Simulation summary

Calculations on a surface In atom (bonded to 3 P, and to As of the adsorbate; 0.5 Å below the adsorbate-free surface's top heavy atom) beside intact adsorbed AsH3 on clean InP(110) (adsorbate coverage of 0.68 per nm²) with HSE06 ΔSCF on r2SCAN+rVV10 geometries (remark: its lab check passed, but had no case like this) yield an In 3d5/2 binding energy shift relative to the substrate peak of 0.15 eV.